When Sc8As3SeS4 (space group R-3m) is calculated with DFT-r2SCAN, the product of resistivity and electron mean free path along the least favourable axis is 16.2 ×10⁻¹⁶ Ω m². We ran DFT-r2SCAN on MnIr6Al5 (space group Cmmm) and found that its product of resistivity and electron mean free path along the least favourable axis is 27.5 ×10⁻¹⁶ Ω m² and its current spin polarisation P is -4 %. When Mg2NiGe2 (space group C2/m) is calculated with DFT-r2SCAN, the product of resistivity and electron mean free path along the least favourable axis is 25.0 ×10⁻¹⁶ Ω m². When Pt9Ga2Sn (space group P4/mmm) is calculated with DFT-r2SCAN, the product of resistivity and electron mean free path along the least favourable axis is 36.5 ×10⁻¹⁶ Ω m². When Y2PtGa10 (space group I4/mmm) is calculated with DFT-r2SCAN, the product of resistivity and electron mean free path along the least favourable axis is 78.8 ×10⁻¹⁶ Ω m². When YHf2Ga4 (space group I4/mmm) is calculated with DFT-r2SCAN, the product of resistivity and electron mean free path along the least favourable axis is 18.0 ×10⁻¹⁶ Ω m². When Pd6AuIn (space group C2/m) is calculated with DFT-r2SCAN, the product of resistivity and electron mean free path along the least favourable axis is 13.6 ×10⁻¹⁶ Ω m². When ZrCoZn4 (space group Pmma) is calculated with DFT-r2SCAN, the product of resistivity and electron mean free path along the least favourable axis is 32.4 ×10⁻¹⁶ Ω m².